Calculated properties

## RbSnH [P21/m]
GGA-PBEsol results
bulk modulus K: 14 GPa

## Li2LaScTe4 [P2/m]
GGA-PBEsol results
remark: without LO-TO splitting
highest-frequency Γ mode without LO–TO splitting: 253 cm-1

## Pt2CuIn [I4/mmm]
HISS+SOC results
density of states within about 0.2 eV of the Fermi energy: 0.216 states/eV per atom
average band velocity magnitude at EF: 12.00 10⁵ m/s

## Ca3MnCuO5 [#44]
HSE results
net magnetic moment μ: 0.40 μB per atom

## MgNbPt2 [#123]
HSE results
bulk modulus K: 177 GPa

## KCoO2 [#129], biaxially strained by -1% in the (001) plane
B3LYP results
remark: not the ground state
computed electronic band gap: 2.82 eV

## YMoN3 [#26]
r²SCAN+SOC results
formation energy: -1.09 eV/atom

## Ru2CuNi [#25], in the Ru2PtNi lattice
rSCAN results
computed electronic band gap: 0.00 eV

## LuZnSn2 [#129]
GGA-PBEsol results
density of states within about 0.2 eV of the Fermi energy: 0.416 states/eV per atom

## BaLaRu2Ge2 [#99]
PET-OMAD-S (machine-learned potential) results
polycrystalline shear modulus in the Voigt-Reuss-Hill approximation: 29.69 GPa
Hill-averaged Young's modulus: 77.78 GPa
single-crystal elastic constant C11: 155.6 GPa
single-crystal elastic constant C12: 54.20 GPa
single-crystal elastic constant C13: 36.37 GPa
single-crystal elastic constant C33: 83.21 GPa

## ordered HfTa0.5Nb0.5Si0.75Ge0.25 [#5]
PET-OMat-S (machine-learned potential) results
polycrystalline shear modulus in the Voigt-Reuss-Hill approximation: 72.27 GPa
Hill-averaged Young's modulus: 188.0 GPa
maximum phonon frequency at Γ (simulation cell): 353.1 cm-1
mixing enthalpy with respect to Immm Hf2TaNbGe2 and Immm Hf2TaNbSi2: 1.195 meV per atom
Voigt-Reuss-Hill Poisson ratio ν_VRH: 0.301
longitudinal sound speed in the polycrystalline material: 4.835 km s⁻¹

## Fe3PbSn2 [P6/mmm]
HSE12s results
remark: not the ground state
density of states within about 0.2 eV of the Fermi energy: 0.331 states/eV per atom
spin polarization near the Fermi level: 0.94 %
highest spin moment of any atom: 3.227 μB